Simulation summary

## h-BN (P63/mmc), O on N's site next to Si on B's site, at the measured lattice, charge +1, spin 1/2, about Cs symmetry, nucleus: B with 3 N at 1.44 to 1.46 Å, 3.13 Å from the atom with the most spin
HSE06 results
nuclear quadrupole coupling constant of ¹¹B: 3.74 MHz
quadrupole asymmetry parameter: 0.04
∫(ρ↑ − ρ↓) dV over the atom's Voronoi cell: 0.020 electrons
l = 1 component of the spin population in the atom's PAW sphere: -0.003 electrons